niobium(II) oxide (NbO) in #221 by DFT-PBEsol → lattice constant a 4.192 Å, density 7.364 g/cm³, mean distance to the nearest neighbour 2.096 Å, mean distance from Nb to its 4 nearest neighbours 2.096 Å [experiment: a = 4.21 Å (X-ray diffraction), density 7.3 g/cm³ (X-ray)]